Formula; Symmetry; Method; Result; experiment
NbMnPd6; P4/mmm; DFT (r2SCAN); "density 10.77 g/cm³; energy above competing phases 48 meV/atom; cohesive energy 4.68 eV/atom; states at Fermi level 0.26 per eV per atom"; -
PdCrTiO6; P4_2nm, no. 102; r²SCAN+U; "density 5.48 g/cm³; energy above competing phases 36 meV/atom"; -
SrV3O7; Pmmn, no. 59; r²SCAN+U; "density 3.92 g/cm³; energy above competing phases 10 meV/atom"; -
Mg2CdO3; P-3m1, no. 164; DFT (r2SCAN); "density 5.49 g/cm³; energy above competing phases 53 meV/atom; cohesive energy 4.52 eV/atom"; -
Ce2Co2Ge2C; C2/m, no. 12; DFT (r2SCAN); "density 7.62 g/cm³; energy above competing phases -15 meV/atom; cohesive energy 5.24 eV/atom; states at Fermi level 0.74 per eV per atom"; -
ThNbSi3; P6_3/mmc, no. 194; DFT (r2SCAN); "density 7.20 g/cm³; energy above competing phases -29 meV/atom; cohesive energy 5.94 eV/atom; states at Fermi level 0.31 per eV per atom"; -
Tm3Sb; P4_2/n, no. 86; DFT (r2SCAN); "density 9.28 g/cm³; states at Fermi level 0.78 per eV per atom"; -
V6SiAs; Pm-3, no. 200; DFT (r2SCAN); "density 6.56 g/cm³; energy above competing phases -6 meV/atom; cohesive energy 4.97 eV/atom; states at Fermi level 1.11 per eV per atom"; -
BiPtSe; P213; r²SCAN+rVV10; "density 11.83 g/cm³; energy above competing phases -32 meV/atom; cohesive energy 4.18 eV/atom; states at Fermi level 0.46 per eV per atom"; -
SrTa4O6; P4/mmm, no. 123; DFT (r2SCAN); "density 10.78 g/cm³; energy above competing phases 47 meV/atom; cohesive energy 7.26 eV/atom; states at Fermi level 0.17 per eV per atom"; -
Sc6Sn2O; P-3m1; DFT (r2SCAN); "density 4.84 g/cm³; energy above competing phases 6 meV/atom; cohesive energy 4.89 eV/atom; states at Fermi level 0.56 per eV per atom"; -
B3 aluminium phosphide; -; r²SCAN+rVV10; "density 2.35 g/cm³; cohesive energy 4.37 eV/atom"; density 2.42 g/cm³ (zincblende, 298 K), cohesive energy 4.26 eV per atom (bulk 3D crystal)
RuPt7; Fm-3m, no. 225; DFT (r2SCAN); "density 19.91 g/cm³; energy above competing phases 33 meV/atom; states at Fermi level 1.50 per eV per atom"; -
Zn2In2O5; R3m, no. 160; DFT (r2SCAN); "density 6.30 g/cm³; energy above competing phases 94 meV/atom; cohesive energy 4.10 eV/atom"; -
RbMg4P3; P4/mmm, no. 123; r²SCAN+rVV10; "density 2.39 g/cm³; energy above competing phases 25 meV/atom; cohesive energy 3.13 eV/atom"; -
InAs2Se6; C2/c, no. 15; r²SCAN+rVV10; "density 4.45 g/cm³; energy above competing phases 109 meV/atom; cohesive energy 2.93 eV/atom; states at Fermi level 0.02 per eV per atom"; -